Within HSE06+D3, Nb2CAs MAX phase (remark: the same as without the splitting, since it is a metal in HSE06+D3) is found to have an ω_max(Γ) with LO-TO splitting of 665 cm^-1.
rocksalt AgF (Fm-3m) was studied in rev-vdW-DF2 (remark: the same as without the splitting, since it is a metal in rev-vdW-DF2), where its ω_max(Γ) with LO-TO splitting equals 182 cm^-1. When it is measured, the zone-centre LO phonon is 9.6 THz, or 320 cm⁻¹ (NaCl structure).
Within r2SCAN+rVV10, B1 LiCl is found to have an ω_max(Γ) with LO-TO splitting of 409 cm^-1 and a longitudinal optical phonon frequency at the Γ point of 409 cm^-1. Experiment gives LiCl (Fm-3m) a zone-centre LO phonon of 398 cm⁻¹ (derived from TO frequency and measured dielectric constants, Lyddane-Sachs-Teller relation).
Within DFT (LDA), rutile MgF2 (P42/mnm) is found to have an ω_max(Γ) with LO-TO splitting of 633 cm^-1.
Within HSEsol, rutile ZnF2 is found to have an ω_max(Γ) with LO-TO splitting of 531 cm^-1.
Within DFT (LDA), NaNO2 (Imm2) is found to have an ω_max(Γ) with LO-TO splitting of 1405 cm^-1.
Within r2SCANh, brucite Mg(OH)2 (P-3m1) is found to have an ω_max(Γ) with LO-TO splitting of 3908 cm^-1.
Within r2SCAN+rVV10, Si is found to have an ω_max(Γ) with LO-TO splitting of 521 cm^-1. When it is measured, the zone-centre LO phonon is 15.53 THz (degenerate LO and TO at zone centre).
Within revPBE+D3, tetragonal rutile SnO2 is found to have an ω_max(Γ) with LO-TO splitting of 732 cm^-1.
Within PBE+D3, cubic BAs (F-43m) is found to have an ω_max(Γ) with LO-TO splitting of 701 cm^-1 and a longitudinal optical phonon frequency at the Γ point of 701 cm^-1. As measured, it has a zone-centre LO phonon of 714 cm⁻¹ (zinc blende, Raman scattering).
Within LAK, Nb2AlC MAX phase (remark: the same as without the splitting, since it is a metal in LAK) is found to have an ω_max(Γ) with LO-TO splitting of 619 cm^-1.
tetragonal KHF2 was studied in PBE0, where its ω_max(Γ) with LO-TO splitting equals 1697 cm^-1.
zinc-blende CdTe (F-43m) was studied in DFT (PBE), where its ω_max(Γ) with LO-TO splitting equals 154 cm^-1 and its longitudinal optical phonon frequency at the Γ point equals 154 cm^-1. When it is measured, the zone-centre LO phonon is 168 cm⁻¹ (zincblende, 300 K, FIR reflectivity and Raman).
Ti3GeC2 (P63/mmc) was studied in RPBE (remark: the same as without the splitting, since it is a metal in RPBE), where its ω_max(Γ) with LO-TO splitting equals 645 cm^-1.
Within hybrid DFT (HSE06), Td-WTe2 (remark: the same as without the splitting, since it is a metal in HSE06) is found to have an ω_max(Γ) with LO-TO splitting of 250 cm^-1.
Within BLYP, c-ZrO2 is found to have an ω_max(Γ) with LO-TO splitting of 621 cm^-1 and a longitudinal optical phonon frequency at the Γ point of 621 cm^-1. When it is measured, the zone-centre LO phonon is 680 cm⁻¹ (fluorite).